Crystal  Space group  System  Method  Remark  Result
SrBi6O4(PO4)4  P-1  Bi and Sr on each other's sites, charge: 0  r2SCAN  -  total energy change on exchanging the positions of two nearby atoms 0.26 eV
RbNa7Co2O6(001) surface  C2/m  terminated by a half-occupied layer of Rb, with NaO beneath  r²SCAN+U  -  γ_surf 0.48 J/m^2
ordered Ba0.75Sr0.25O  Cmmm  Sr vacancy (V_Sr)  r²SCAN with HSE06 band edges  further charges may be stable  number of singly occupied orbitals in the -1 charge state 1; number of singly occupied orbitals in the -2 charge state 0.00
cubic InN  -  S on the N site (S_N)  r²SCAN with HSE06 band edges  further charges may be stable; Its formation energy is below zero at every Fermi level, so either the crystal takes up this defect in bulk, or a competing phase that would limit it isn't listed  (1+/0) donor level above the valence band 0.46 eV; (1+/0) donor level below the conduction band 0.01 eV
LaInTeO6(11-22) surface  P312  O-terminated, with O beneath, from the bulk band edges  r2SCAN  -  CBM depth below vacuum 3.80 eV
monoclinic ZrO2  P21/c  C on O's site next to Ga on Zr's site  HSE06  -  net spin moment at charge +3 0 μB; net spin moment at charge +2 1 μB; net spin moment at charge +1 0 μB; net spin moment at charge -3 0 μB
ordered Hf0.5Zr0.5O2  Pc  Si–F defect pair (Si_Hf–F_O), ordered arrangement of the alloy atoms  PBE0  some electrons of F_O–Si_Hf(-3) may be the host's own; some electrons of Si_Hf(-2) may be the host's own  binding energy Eb (energy released on pairing) for F_O^1- + Si_Hf^2- -> (F_O-Si_Hf)^3- 0.76 eV
HfZr2N  Cmc2_1  -  r2SCAN  -  average volume per atom 17.9 Å³ per atom
CuMnTeO6(100) surface  P4_2nm  terminated by 3 O, with CuMnTe beneath  r2SCAN  -  γ_surf 1.10 J/m^2
AlAs  -  Mn migration by the interstitial mechanism, zinc-blende, charge +2, unpaired electrons: 5  HSE06  -  three-dimensional diffusion barrier 0.93 eV
Ti2V2GeSi  P4mm  (100) surface, ending in TiVSi over TiVGe  r2SCAN  -  work function 4.08 eV
Ba3Sc2WO9(10-11) surface  P-3m1  BaO-terminated, with ScO2 beneath, from the bulk band edges  r2SCAN  -  VBM depth below vacuum 5.44 eV